BSF (space group P21/m)
functional: vdW-DF3-opt1
remark: without LO-TO splitting
maximum zone-center phonon frequency (no LO-TO splitting): 1227 cm-1